Calculated properties

θ-Al₂O₃ in C2/m, fluorine incorporated on the oxygen sublattice paired with nitrogen incorporated on the oxygen sublattice, charge -1, spin 1/2, on the O site with 3 Al at a mean 1.83 Å and the O site with 4 Al at a mean 1.93 Å, about C1 symmetry, nucleus: O with 3 Al at 1.77 to 1.79 Å, 1.77 Å from the atom with the most spin
functional: DD-PBE0 on HSE06 geometries
remark: this charge is never the stable one
isotropic hyperfine parameter a for ¹⁷O: -166 MHz
electron–nuclear dipolar coupling constant T for ¹⁷O (A∥ = A_iso + 2T): -11.9 MHz
quadrupolar coupling constant χ of oxygen-17: 2.81 MHz
Voronoi spin population of the atom: 0.090 electrons

β-Si3N4(0001) with 6.0 NH2 and 6.0 NH per nm², Cl atom (in Cl3H2NTa; bonded to Ta; one of 3 alike) of the adsorbed product of the step N-TaCl4* + NH3 → N-TaCl3(NH2)* + HCl (earlier: TaCl5 binds at N-H and loses Cl as HCl), coverage 0.67 per nm²
functional: HSE06 ΔSCF on r2SCAN+rVV10 geometries
remark: not checked against measurements; the product may have lower forms
Cl 2p3/2 CLS relative to gas-phase TaCl₅ (Cl bonded to Ta, averaged over 5 atoms): -3.54 eV

a free-standing (-111) film of 6 cation layers cut from monoclinic (P21/c) Hf0.5Zr0.5O2, Hf and Zr in alternate planes, with 2 H2O taken up on each face per 44 Å² cell
functional: r2SCAN+rVV10
remark: not checked against measurements; sensitive to the arrangement of H
mean Bader charge of the cations in cation layer 1 from the higher-vacuum-level face: 2.66 e
mean Bader charge of the cations in cation layer 2 from the higher-vacuum-level face: 2.67 e
mean Bader charge of the cations in cation layer 3 from the higher-vacuum-level face: 2.67 e
mean Bader charge of the cations in cation layer 4 from the higher-vacuum-level face: 2.67 e
mean Bader charge of the cations in cation layer 5 from the higher-vacuum-level face: 2.67 e
mean Bader charge of the cations in cation layer 6 from the higher-vacuum-level face: 2.66 e

solid Gd(C13H28N3)(C5H5)2 (C13H28N3 has SMILES CC(C)N=C([N-]C(C)C)N(C(C)C)C(C)C), molecular crystal, space group P21/c, 4 formula units per primitive cell, hypothetical packing copied from the Y analogue
functional: rev-vdW-DF2
mean Gd–N bond distance: 2.354 Å
mean Gd–C bond distance: 2.690 Å
closest approach of carbon and hydrogen atoms in different molecules: 2.63 Å
shortest intermolecular H···H distance: 2.20 Å
shortest intermolecular C···C distance: 3.60 Å

SiClI(ads) → SiCl(ads) + I(ads) on Ti₅Si₃(0001) with mixed Si/Ti termination
functional: harmonic transition-state theory on optB88-vdW//rev-vdW-DF2
remark: the same calculation in rev-vdW-DF2 missed its lab check on barriers; the program warned about an electronic state; further bonds break past the saddle
log10 of the forward rate coefficient in s⁻¹ at 200 °C: 2.6
log10 of the forward rate coefficient in s⁻¹ at 300 °C: 4.4
log10 of the forward rate coefficient in s⁻¹ at 400 °C: 5.6
log10 of the reverse rate constant in s⁻¹ at 300 °C, per site at unit coverages: -3.3

interstitial H in a non-crystalline In-Ga-Zn mixed oxide (In:Ga:Zn = 1:2:1 by moles of metal), 171-atom sample no. 6
functional: HISS + transition-state theory with r2SCAN prefactors
remark: a learned potential made the glass; the activation energy is too high, to judge by measurements
E_a from an Arrhenius fit of the defect diffusivity over 100–400 °C, charge state +1: 0.97 eV
log D_0 (base 10, D_0 in cm²/s) from the Arrhenius relation D = D_0 exp(-E_a/kT), q = +1, 100 to 400 °C: -2.5

alpha-Co, gallium–vacancy pair, in the lowest form on its migration path
functional: GGA-PBEsol
remark: a rival form or path lies close; the same calculation in RPBE missed its lab check
trace of the relaxation volume tensor: -1.3 Å³

NbC in Fm-3m, Cr in solid solution, rich limits set by the pure elements or spontaneous vacancies, ignoring other compounds
functional: r²SCAN
remark: not checked against measurements; this route is in doubt
equilibrium activation energy for diffusion by the interstitial mechanism, relative to its most stable site (Nb-rich limit): 6.96 eV
equilibrium activation energy for diffusion by the interstitial mechanism, relative to its most stable site (C-rich limit): 7.02 eV

monoclinic HfO₂, lanthanum incorporated on the hafnium sublattice paired with tin incorporated on the hafnium sublattice, charge 0, spin 1/2, about C1 symmetry, nucleus: Hf with 7 O at 2.03 to 2.21 Å, 2.18 Å from the atom with the most spin
functional: DD-PBE0 on HSE06 geometries
remark: the isotropic part lacks core polarization
isotropic hyperfine coupling constant of ¹⁷⁷Hf: -10.0 MHz
axial part (A∥ − A_iso)/2 of the ¹⁷⁷Hf hyperfine tensor: -0.53 MHz

bare wurtzite ZnO(10-10), surface Zn atom (bonded to H and 2 O; 0.3 Å above the adsorbate-free surface's top heavy atom) beside reacted SiH4 (split into SiH3 (on O) and H (on Zn)), coverage 0.75 per nm²
functional: r2SCAN on r2SCAN+rVV10 geometries
remark: other products may be lower
net Bader charge of the zinc atom in the ground state: 1.03 e
q_Bader(Zn) with the core hole (hole charge included): 1.63 e

one Cl atom on free-standing monolayer h-BN with a four-atom hole (one B and its three neighbours), where it lands
functional: r2SCAN+rVV10
remark: bonds of the sheet break open
distance from the midplane of the sheet: 1.84 Å
AIM atomic charge q(Cl): -0.73 e
local magnetic moment of Cl (PAW sphere): 0.08 Bohr magnetons
smallest separation between the guest chlorine and any boron atom of the host sheet: 1.84 Å
largest shift in position of a sheet atom: 0.58 Å
total magnetization: 1 Bohr magnetons

an O vacancy near the interface of amorphous Al2O3 on ZnO(11-20), 1.7 Å into the amorphous Al2O3 from interface 1, at a site bonded to 3 Al, Fermi level at the VBM of ZnO, against O2 molecules
functional: HSE06
remark: one site in one model; not checked against measurements
formation energy of the defect with charge q = +1: 3.34 eV
formation energy of the defect with charge q = 0: 6.11 eV

In₂O₃ with an amorphous structure, O atom (bonded to 4 In; 2.83 Å from the defect) at an O vacancy holding two H (charge +2; as one H on metal and a hydroxyl; the missing O was bonded to 4 In; nearest metals In at 2.1 Å, In at 2.1 Å, In at 2.4 Å, In at 2.6 Å and In at 3.5 Å)
functional: r²SCAN
remark: such values missed their lab check; a learned potential made the glass
¹⁷O quadrupolar coupling constant C_Q: 1.42 MHz
electric field gradient asymmetry parameter: 0.52

clean TiN(100) surface, N atom (in C4H13N2Si; bonded to 2 C and Si) of the adsorbed product of the step SiH(NMe2)3 → SiH(NMe2)2* + NMe2*, coverage 0.86 per nm²
functional: RPBE ΔSCF on r2SCAN+rVV10 geometries
remark: its lab check passed, but had no case like this; the program warned about the relaxation's electronic state; the product may have lower forms; the hole is probably overscreened in this small cell
N 1s binding energy (referenced to the Fermi level, calibrated to one measured line): 399.02 eV
XPS chemical shift of N 1s from the substrate component: 1.80 eV

a-InGaZnO (In:Ga:Zn = 2:1:2), O atom (bonded to 3 In; 2.85 Å from the defect) at an O vacancy holding one H (charge -1; as H on metal; the missing O was bonded to 3 In and 1 Ga; nearest metals Ga at 1.8 Å, In at 2.2 Å, In at 2.4 Å, In at 2.5 Å and Ga at 3.4 Å)
functional: LAK on r2SCAN geometries
remark: such values missed their lab check; a learned potential made the glass; it may ionize in a larger cell; metals trap two of the electrons, and in HSE06 such forms are almost never as stable as charge +1; the sign means little, as η is near 1
¹⁷O quadrupolar coupling constant C_Q: 1.87 MHz

clean GaN(10-10) surface, C atom (bonded to O and Mo; one of 5 alike) of intact adsorbed Mo(CO)6, coverage 1.01 per nm²
functional: r2SCAN ΔSCF on r2SCAN+rVV10 geometries
remark: its lab check passed, but had no case like this; less sure, as electrons probably drifted into a level that the hole pulls down
C 1s binding energy (referenced to the vacuum level of the adsorbate-free surface, calibrated to one measured line): 292.00 eV